{"formula": "gaseous IrCp(CO)(NCMe)⁺", "case": "doublet, rearranged, cation of: (acetonitrile)(carbonyl)(cyclopentadienyl)iridium", "xc": "ωB97X-D3(BJ)", "shortest Ir–C interatomic distance [Å]": 1.906, "d(Ir–N) [Å]": 2.031}